Calculated properties

rev-vdW-DF2 predicts that Ta4Nb4C5P3 in Cm (remark: doubtful: it includes the strain energy of another functional's geometry) has a mixing energy relative to TaNbP2 and TaNbC2 in the Pmm2 structure of 199.0 meV/atom.